Simulation summary

In5AlAs4Sb2 (P1), Se replacing Sb (Se_{Sb}) (next to 1 Al and 3 In), 1/4 substitution by HSE06 → calculated maximum bandgap in the neighbourhood of the Fermi energy 0.400 eV, calculated energy gap between occupied and unoccupied states 0.000 eV
CdSb2 (P-3m1) by PBEsol (remark: without LO-TO splitting) → maximum zone-center phonon frequency (no LO-TO splitting) 138 cm-1
ordered ZrTe1.25S0.75 (Cm) by rVV10 → calculated electronic band gap 0.00 eV
Y4Bi3PS4 (I-42m) by r2SCAN+D3(BJ)-ATM (remark: doubtful) → mean density of states in a window of roughly ±0.4 eV centred on E_F 0.057 states/eV per atom